First-principles data

compound & system & method & remark & result \\
\hline
an extra Ru atom in amorphous Zn2SiO4 & charge +4, Fermi level at mid-gap, mean over cells' lowest sites & HSE06 on r²SCAN geometries & not checked against measurements; a learned potential made the glass & incorporation energy relative to an isolated Ru atom -3.12 eV \\
low-density SiO₂ glass & one HF molecule, most favorable site in one cell, center to nearest glass atom 2.63 Å before insertion, shortest contact after insertion 1.71 Å for H–O & r²SCAN+rVV10 & not checked against measurements; the glass is a bond-switching model & solution energy (relative to the free gas, negative if bound) -0.48 eV; zero-point energy correction to the solution energy 0.07 eV \\